Computed values

tetragonal Ga₂CuSc [P4/mmm, No. 123], point defect Zr_Sc, sublattice concentration 1/8
functional: r2SCAN meta-GGA
near-Fermi-level density of states (DOS, window half-width ≈ 0.4 eV): 0.444 states/eV per atom

trigonal aluminum [P31m, No. 157], point defect Pb_Al (site 1 of 4), sublattice concentration 1/54
functional: DFT (PBEsol)
remark: doubtful
near-Fermi-level density of states (DOS, window half-width ≈ 0.4 eV): 0.459 states/eV per atom

Ti2WTa2C5 [R3m]
functional: optB88-vdW
near-Fermi-level density of states (DOS, window half-width ≈ 0.4 eV): 0.317 states/eV per atom

YAgS2 [C2], (100) surface, 16.6 Å film
functional: DFT (PBEsol)
surface energy γ: 0.56 J/m²